Calculated properties

| Formula | Symmetry | System | Method | Calculated bandgap [eV] |
|---|---|---|---|---|
| ZnCd2SSe2 | I-4m2, tetragonal | (100) face, d_slab = 8.4 Å | r2SCAN | 1.9 |